Bi₂S₂Te (#160) was studied in GLLB-SC, where its calculated minimum direct band gap equals 1.508 eV.
the Ag₂CuSnSe₄ (100) surface (#82) (11.7 Å film) was studied in hybrid DFT (HSE06), where its calculated minimum direct band gap equals 0.265 eV.
The (111) surface of UN2 (Fm-3m) (9.0 Å film) was studied in DFT (PBEsol), where its calculated minimum direct band gap equals 0.972 eV.
Within TASK, a freestanding sheet of GaAl₂Te₃ (#12) (1 layer) is found to have a calculated minimum direct band gap of 2.576 eV.
the Ag₂TeI₄ (100) surface (#87) (8.0 Å film) was studied in WC, where its calculated minimum direct band gap equals 1.113 eV.
the LaTl₅Te₄ (110) surface (#12) (8.9 Å film) was studied in DFT (r2SCAN), where its calculated minimum direct band gap equals 1.531 eV.
Within MS1, a freestanding sheet of GeSSe (#25) (1 layer) is found to have a calculated minimum direct band gap of 1.105 eV.
the ordered Hg₀.₅Zn₀.₅Te (100) surface (#33) (11.5 Å film) was studied in rMS-RPBEl, where its calculated minimum direct band gap equals 1.003 eV.
Within hybrid DFT (HSE06), Hg2Zn3Se3Te2 (Cm) is found to have a calculated minimum direct band gap of 0.801 eV.
Within hybrid DFT (HSE06), the Ag₂ZnSiO₄ (100) surface (#82) (9.9 Å film) is found to have a calculated minimum direct band gap of 2.461 eV.
Rb₂PdSSe (#44) was studied in hybrid DFT (HSE06), where its calculated minimum direct band gap equals 2.640 eV.
the ordered Ga₀.₂Al₀.₈N (100) surface (#82) (3.5 Å film) was studied in DFT (PBEsol), where its calculated minimum direct band gap equals 0.769 eV.
The (100) surface of NbVO5 (P4/nmm) (16.9 Å film) was studied in DFT (r2SCAN), where its calculated minimum direct band gap equals 1.982 eV.
The (010) surface of GaAlB2P4 (Cm) (7.0 Å film) was studied in DFT (PBEsol), where its calculated minimum direct band gap equals 0.910 eV.
A (110)-cut slab of calcium stannate (CaSnO₃) (about 12 Å thick (on the ordered crystal's own axes)) was studied in hybrid DFT (HSE06), where its calculated minimum direct band gap equals 3.106 eV.
The (101) surface of Rb2TeBr6 (I4/m) (18.6 Å film) was studied in HSEsol, where its calculated minimum direct band gap equals 2.895 eV.
Within hybrid DFT (HSE06), the ScGeTaO₆ (100) surface (#102) (7.0 Å film) is found to have a calculated minimum direct band gap of 4.491 eV.
the Ag₂CuPS₄ (100) surface (#82) (8.3 Å film) was studied in DFT (PBEsol), where its calculated minimum direct band gap equals 1.302 eV.
the CsAuTe (001) surface (#51) (7.3 Å film) was studied in hybrid DFT (HSE06), where its calculated minimum direct band gap equals 1.942 eV.
Within HSEsol, a (10-11)-cut slab of Na₂Li₂PbSb₂ (about 8 Å thick (on the ordered crystal's own axes)) is found to have a calculated minimum direct band gap of 0.781 eV.
The (11-20) surface of SrCuP (P-6m2) (14.1 Å film) was studied in hybrid DFT (HSE06) (remark: doubtful), where its calculated minimum direct band gap equals 0.436 eV.
Within hybrid DFT (HSE06), the (101) surface of SrZn2As2 (I4/mmm) (11.5 Å film) is found to have a calculated minimum direct band gap of 1.381 eV.
Within HISS, a (001)-cut slab of CaSn₂Te₃ (about 13 Å thick ({110} on the underlying cubic axes), with Se for the outermost Te) is found to have a calculated minimum direct band gap of 1.252 eV.
Within hybrid DFT (HSE06), ZrRuFeSn (F-43m) is found to have a calculated minimum direct band gap of 1.296 eV.